Computed values

Q: What does ωB97X-D3(BJ) give for the gas-phase protolysis Sc(Me-amd)3 + N2H4 → Sc(Me-amd)2(NH2NH) + HMe-amd (HMe-amd: N,N'-dimethylacetamidine, Me-amd: N,N'-dimethylacetamidinate)?
A: The d(Sc-N) for the reacting bond of reactant 1 is 2.18 Å, the BO_Mayer(Sc–N) of the reacting bond in reactant 1 is 0.99, the Sc Hirshfeld charge (first reactant) is 0.50 e, the bond distance d(H–N) (reactant 2, reacting bond) is 1.02 Å and the Mayer bond order in reactant 2 of the H–N bond involved in the reaction is 0.99.